formula  symmetry  case  method  remark  electronic density of states near the Fermi level (within about 0.2 eV) [states/eV per atom]  avg. Fermi velocity v_F [10⁵ m/s]  E(ε) − E(0) [meV/atom]
CsCl-type CoSi  Pm-3m, cubic  -4.5% biaxial strain in the (001) plane  r2SCAN  doubtful  0.381  4.766  19.48